Calculated properties

We ran HSEsol on W2SiP in P4mm and found that its V/N is 14 Å³/atom.
When Sc3Se2Te2 in C2/m is calculated with PBEsol, the E_form is -1.5 eV per atom.
When AlCuPtRu in F-43m is calculated with N12 (remark: without LO-TO splitting), the highest-frequency Γ mode without LO–TO splitting is 286 1/cm.
When Ti3WN4 in Cmm2 is calculated with PET-OMat-S (machine-learned potential) (remark: without LO-TO splitting), the highest-frequency Γ mode without LO–TO splitting is 612 1/cm.
We ran PBEsol on Y3Mg5 in I4/mmm and found that its intrinsic resistivity at 300 K is 51 micro-ohm cm.
When Sr2TaNO3 in Cmcm is calculated with r²SCAN+rVV10, the calculated band gap is 1.4 eV.
When GaCuBeS3 in Cm is calculated with SevenNet-0+D3(BJ) (machine-learned potential), the E_form is -0.8 eV per atom.
When Al4In2P3As3 in P3m1 is calculated with r²SCAN+D3(BJ), the V/N is 23 Å³/atom.
We ran SCAN on InPd6Zr in P4/mmm and found that its DOS within ~0.2 eV of E_F is 0.317 states/eV per atom.
When Co2LuLaSi2 in Imma is calculated with MACE-MPA-0 (machine-learned potential) (remark: doubtful: it relaxed to a cell whose proportions differ from the given one's by over 8%), the V/N is 18 Å³/atom.
We ran MACE-MPA-0 (machine-learned potential) on AlRhW2 in I4/mmm (remark: without LO-TO splitting) and found that its highest-frequency Γ mode without LO–TO splitting is 204 1/cm.
When GaPt6Hf in P4/mmm is calculated with WC, the DOS within ~0.2 eV of E_F is 0.535 states/eV per atom.
We ran r²SCAN on ordered In0.2Al0.8Sb0.2As0.8 in R3m (+0.5% biaxial strain in the (11-20) plane) and found that its lowest ω_opt(Γ) (< 0 if imaginary) is 39.99 1/cm.
When Mg2SrH6 in P-31m is calculated with vdW-DF-C09, the V/N is 13 Å³/atom.
When Lu2HfIr3Co3In3 in Imm2 is calculated with PBEsol (remark: not the ground state), the E_form is -0.4 eV per atom.
We ran r²SCAN on SnIn2CdO6 in R-3 and found that its m_e* is 0.20 m₀.